Simulation summary

With PET-OMat-S (machine-learned potential), we obtain for ordered InP<sub>0.25</sub>As<sub>0.75</sub> (No. 25) ((001) in-plane biaxial strain of +2.4%) an E(ε) − E(0) of 7.156 meV atom⁻¹ and a mean in-plane stress (negative in compression) of 1.628 GPa.

With PBEsol, we obtain for MgCdB<sub>4</sub>H<sub>16</sub> (No. 35) a formation energy per atom of -0.10 eV/atom.

With MACE-MPA-0 (machine-learned potential), we obtain for SrBaTi<sub>2</sub>O<sub>6</sub> (No. 123) a formation energy per atom of -3.25 eV/atom.

With PBE, we obtain for Ti6Co8Ni8Si7 (Fm-3m) a magnetic moment of 0.00 μ_B/atom.

With LDA, we obtain for GeSiO4 (P321) (P321 order with 25% unlike pairs) (remark: doubtful: it includes the strain energy of another functional's geometry) a relative energy E<sub>rel</sub> (reference: P63 ordering) of -9.219 meV atom⁻¹.

Calculations on Li<sub>9</sub>P<sub>2</sub>N (No. 166) ((10-10) in-plane biaxial strain of +1.5%) with MACE-MPA-0+D3(BJ) (machine-learned potential) yield an E(ε) − E(0) of 2.146 meV atom⁻¹ and a mean in-plane stress (negative in compression) of 1.399 GPa.

Calculations on VFeP<sub>8</sub> (No. 15) with PBE yield a magnetic moment of 0.14 μ_B/atom.

Calculations on CuGaAsCl (No. 24) ((100) in-plane biaxial strain of -0.8%) with HSE06 yield a theoretical E<sub>gap</sub> of 1.25 eV.

With LDA, we obtain for ZnTiIr<sub>2</sub> (No. 225) ((111) in-plane biaxial strain of -2.4%) a cell volume per atom of 13.3 Å³/atom.

With LDA, we obtain for Y<sub>2</sub>InGaO<sub>6</sub> (No. 187) (+2% uniaxial strain parallel to [11-20]) an average electron effective mass of 0.37 m0.

With LDA, we obtain for a sheet of WMo3O12 (-1% biaxial strain in its plane) a hole effective mass (harmonic mean over directions) of 1.175 m0.

Calculations on VMnO<sub>4</sub> (No. 65) with PBEsol yield a magnetic moment of 0.53 μ_B/atom.

Calculations on BaPbSn<sub>2</sub>O<sub>6</sub> (No. 6) (constrained to the BaPbTi<sub>2</sub>O<sub>6</sub> lattice) with PBEsol yield a hole effective mass (harmonic mean over directions) of 1.259 m0.

With SevenNet-l3i5 (machine-learned potential), we obtain for Sn<sub>2</sub>Si<sub>2</sub>CGe<sub>3</sub> (No. 35) a softest optical mode frequency at q = 0 (negative if unstable) of 54.26 cm⁻¹.

With PBEsol+D3(BJ), we obtain for CsBa2PBr2 (P-6m2) a formation energy per atom of -1.73 eV/atom.

Calculations on HfWO5 (Pc) with PBE yield a smallest first-neighbour distance of tungsten of 1.790 Å and a first-shell W bond distance (max.) of 2.106 Å.

With PET-MAD-S 1.6 (machine-learned potential), we obtain for ordered NbAs<sub>0.5</sub>P<sub>0.5</sub> (No. 44) ((001) in-plane biaxial strain of -0.5%) a cell volume per atom of 16.7 Å³/atom.

Calculations on AlGe<sub>2</sub>TaO<sub>6</sub> (No. 123) with PBEsol (remark: doubtful) yield a hole effective mass (harmonic mean over directions) of 0.434 m0.

Calculations on Co<sub>5</sub>Cu (No. 189) (+3.6% uniaxial strain parallel to [1-100]) with r2SCAN yield a theoretical E<sub>gap</sub> of 0.00 eV.

With PBE0@PBE, we obtain for BaTe (No. 225) (constrained to the BaSe lattice) a theoretical min. direct gap of 2.866 eV.

With PBE, we obtain for GaAlO<sub>3</sub> (No. 8) a unit-cell parameter a of 12.22 Å, a cell length b of 3.011 Å, a unit cell dimension c of 5.772 Å, a ρ<sub>calc</sub> of 4.657 g/cm3, a mean NN distance of 1.842 Å and a β angle of the conventional unit cell of 103.8 deg.

With PBE, we obtain for ordered InAs<sub>0.5</sub>P<sub>0.5</sub> (No. 115) (-2% uniaxial strain parallel to [001]) (remark: without LO-TO splitting) a top zone-centre optical mode of 282 cm⁻¹.

With PET-OMat-S+D3(BJ) (machine-learned potential), we obtain for ordered Ga<sub>0.75</sub>In<sub>0.25</sub>N (No. 65) a cell volume per atom of 10.4 Å³/atom.

Calculations on YScO<sub>3</sub> (No. 156) (constrained to the LaScO<sub>3</sub> lattice) with PBE yield a theoretical E<sub>gap</sub> of 3.35 eV. Experiment gives YScO3 (amorphous) a band gap of 6.0 eV (film).